bismuth oxybromide (001) (P4/nmm)/strontium titanate (100) (Pm-3m), coincidence cell 2 | r²SCAN+rVV10 | ideal work of separation 0.326 J m-2 | shortest interatomic distance across the interface 3.13 Å
boron arsenide (001)–titanium nitride interface | r2SCAN meta-GGA | interface energy E_int 1.51 J m-2
P213 OsSi(100) on P3121 AlAsO4(01-12) | r²SCAN+rVV10 with HSE06 band edges | valence-band offset (film minus the substrate) 3.92 eV | conduction-band offset (film minus the substrate) -1.51 eV
hexagonal InGaO3 (P63/mmc), (10-10) surface | r2SCAN meta-GGA | ionization energy 6.2 eV
Al0.125Ga0.875As0.875P0.125/AlAs0.6875P0.3125 grown on AlAs0.6875P0.3125(001) | HSE06 + spin-orbit coupling | conduction-band offset (second layer minus the first layer) -0.230 eV | valence-band offset (first layer minus the second layer) 0.620 eV | theoretical bandgap of the first layer 1.62 eV | theoretical bandgap of the second layer 2.01 eV
potassium telluride (111) (Fm-3m)/silicon(111) (Fd-3m) | r²SCAN+rVV10 | shortest interatomic distance across the interface 2.59 Å
Pnma GdAlO3(001) on R-3m CaCN2(01-12) | r²SCAN+rVV10 with HSE06 band edges (remark: 4f levels left out) | valence-band offset (film minus the substrate) -1.05 eV | conduction-band offset (film minus the substrate) 0.928 eV
cadmium telluride/CdSe0.375Te0.625 grown on MgTe(110) | HSE06 + spin-orbit coupling | conduction-band offset (second layer minus the first layer) -0.421 eV | valence-band offset (first layer minus the second layer) 0.221 eV | theoretical bandgap of the first layer 1.26 eV | theoretical bandgap of the second layer 1.06 eV
zinc-blende ZnS | r2SCAN meta-GGA | G 36 GPa | E-modulus 93 GPa [observed: shear modulus 32.3 GPa (sphalerite, isotropic polycrystal average), Young's modulus 74 GPa (polycrystal, standard CVD)]
strontium hydride chloride (001) (P4/nmm)/lithium phosphide (10-11) (P6_3/mmc) | r²SCAN+rVV10 | ideal work of separation 0.542 J m-2 | shortest interatomic distance across the interface 2.36 Å | interface dipole potential 0.470 eV
BaZr(BO3)2 (R-3) | r2SCAN meta-GGA | bulk modulus 97 GPa
Pnma Bi2S3(100) on I-42d CuGaSe2(110) | r²SCAN+rVV10 | ideal work of separation 0.375 J m-2 | shortest interatomic distance across the interface 2.29 Å | interface dipole potential -0.711 eV
aluminum antimonide (110) (F-43m)/zirconium silicate (100) (I4_1/amd) heterojunction | r²SCAN+rVV10 with HSE06 band edges | valence-band offset (film minus the substrate) 4.63 eV | conduction-band offset (film minus the substrate) -0.301 eV
titanium nitride (001)/α-cristobalite-structured silica(111) | r²SCAN+rVV10 | interfacial distance 2.04 Å
nickel(111)/indium tantalate (010) | r²SCAN+rVV10 with HSE06 band edges | electron barrier height 1.88 eV
copper(100) (Fm-3m)/cadmium diphosphide (100) (Pna2_1) | r²SCAN+rVV10 (remark: this method failed a lab check: work of separation) | ideal work of separation 1.54 J m-2